Calculated properties

ZnRhSc₂ (P4/mmm) | HSE06 | volume 17.6 Å³ per atom